Calculated properties

PtTeSe/Cu$_2$WS$_4$ vdW heterojunction | HSE06 with r2SCAN's spin-orbit shift | theoretical E$_g$(Cu$_2$WS$_4$): 2.485 eV | theoretical E$_g$(PtTeSe): 1.131 eV
phosphorene/MgAl$_2$S$_4$ vdW heterojunction | HSE06 with r2SCAN's spin-orbit shift | theoretical E$_g$(MgAl$_2$S$_4$): 3.018 eV | theoretical E$_g$(phosphorene): 1.554 eV
PtTe$_2$/PtSeTe vdW heterojunction | HSE06 with r2SCAN's spin-orbit shift | theoretical E$_g$(PtSeTe): 1.131 eV | theoretical E$_g$(PtTe$_2$): 0.646 eV
SnS on HfSeS | HSE06 with r2SCAN's spin-orbit shift | theoretical E$_g$(HfSeS): 1.411 eV | theoretical E$_g$(SnS): 2.126 eV
HfNBr on GaGeTe | HSE06 with r2SCAN's spin-orbit shift | theoretical E$_g$(GaGeTe): 1.585 eV | theoretical E$_g$(HfNBr): 2.972 eV
MoSeS/ZrSe$_2$ vdW heterojunction | HSE06 with r2SCAN's spin-orbit shift | theoretical E$_g$(ZrSe$_2$): 1.075 eV | theoretical E$_g$(MoSeS): 1.938 eV
HfSSe/MoTe$_2$ vdW heterojunction | HSE06 with r2SCAN's spin-orbit shift | theoretical E$_g$(MoTe$_2$): 1.367 eV | theoretical E$_g$(HfSSe): 1.411 eV
BiI$_3$/PtSTe vdW heterojunction | HSE06 with r2SCAN's spin-orbit shift | theoretical E$_g$(PtSTe): 1.230 eV | theoretical E$_g$(BiI$_3$): 2.164 eV
PtSeS on ZrS2 | HSE06 with r2SCAN's spin-orbit shift | theoretical E$_g$(ZrS$_2$): 1.981 eV | theoretical E$_g$(PtSeS): 2.111 eV
MgAl$_2$Se$_4$/HgI$_2$ vdW heterojunction | HSE06 with r2SCAN's spin-orbit shift | theoretical E$_g$(HgI$_2$): 2.560 eV | theoretical E$_g$(MgAl$_2$Se$_4$): 2.101 eV
Mo0.5W0.5S2 on HfSe2 | HSE06 with r2SCAN's spin-orbit shift | theoretical E$_g$(HfSe$_2$): 1.132 eV | theoretical E$_g$(Mo$_{0.5}$W$_{0.5}$S$_2$): 2.051 eV
PtTeS/WTeSe vdW heterojunction | HSE06 with r2SCAN's spin-orbit shift (remark: unreliable, as it has next to no gap) | theoretical E$_g$(WTeSe): 1.493 eV | theoretical E$_g$(PtTeS): 1.230 eV
MoSeTe/PtTeSe vdW heterojunction | HSE06 with r2SCAN's spin-orbit shift | theoretical E$_g$(PtTeSe): 1.131 eV | theoretical E$_g$(MoSeTe): 1.592 eV
HfSeS/HfSSe vdW heterojunction | HSE06 with r2SCAN's spin-orbit shift | theoretical E$_g$(HfSSe): 1.411 eV | theoretical E$_g$(HfSeS): 1.411 eV
Mo$_x$W$_{1-x}$Te$_2$ (x = 0.5)/MoSeS vdW heterojunction | HSE06 with r2SCAN's spin-orbit shift | theoretical E$_g$(MoSeS): 1.938 eV | theoretical E$_g$(Mo$_{0.5}$W$_{0.5}$Te$_2$): 1.286 eV
HfS$_2$/PbFI vdW heterojunction | HSE06 with r2SCAN's spin-orbit shift | theoretical E$_g$(PbFI): 2.774 eV | theoretical E$_g$(HfS$_2$): 2.007 eV
HfNCl/GaGeTe vdW heterojunction | HSE06 with r2SCAN's spin-orbit shift | theoretical E$_g$(GaGeTe): 1.585 eV | theoretical E$_g$(HfNCl): 3.373 eV
In2Se3-tet/HfS$_2$ vdW heterojunction | HSE06 with r2SCAN's spin-orbit shift | theoretical E$_g$(HfS$_2$): 2.007 eV | theoretical E$_g$(In$_2$Se$_3$-tet): 1.504 eV
MoSe2 on In2Se3-oct | HSE06 with r2SCAN's spin-orbit shift | theoretical E$_g$(In$_2$Se$_3$-oct): 1.504 eV | theoretical E$_g$(MoSe$_2$): 1.795 eV
SnS2 on GeH | HSE06 with r2SCAN's spin-orbit shift (remark: unreliable, as it has next to no gap) | theoretical E$_g$(GeH): 1.952 eV | theoretical E$_g$(SnS$_2$): 2.457 eV
PtS$_2$/HfSeS vdW heterojunction | HSE06 with r2SCAN's spin-orbit shift | theoretical E$_g$(HfSeS): 1.411 eV | theoretical E$_g$(PtS$_2$): 2.621 eV
antimonene/HgI$_2$ vdW heterojunction | HSE06 with r2SCAN's spin-orbit shift | theoretical E$_g$(HgI$_2$): 2.560 eV | theoretical E$_g$(antimonene): 1.466 eV
MoS$_2$/MoTe$_2$ vdW heterojunction | HSE06 with r2SCAN's spin-orbit shift | theoretical E$_g$(MoTe$_2$): 1.367 eV | theoretical E$_g$(MoS$_2$): 2.074 eV
Sb$_2$Te$_2$Se/ZrNBr vdW heterojunction | HSE06 with r2SCAN's spin-orbit shift | theoretical E$_g$(ZrNBr): 2.579 eV | theoretical E$_g$(Sb$_2$Te$_2$Se): 0.762 eV